DFT results

Task: estimate the DFT-PBEsol result for wurtzite-structure BeO with 25% of its cation sites occupied by Zn (0 GPa, Be₃₆Zn₁₂O₄₈ quasirandom supercell, single configuration) (remark: not checked against measurements).
Answer: open-circuit LA velocity along c, vL^D 9.50 km/s

Task: estimate the DFT-PBEsol result for wurtzite-structure ZnS with 25% of its cation sites occupied by Ca (0 GPa, Zn₃₆Ca₁₂S₄₈ quasirandom supercell, single configuration) (remark: not checked against measurements).
Answer: open-circuit LA velocity along c, vL^D 4.78 km/s